Calculated properties

rock-salt strontium selenide [Fm-3m]; r²SCAN; hole mass (harmonic mean over directions): 0.467 m_e; melting point: 2485 K [observed: melting point 1873 K (phase diagram)]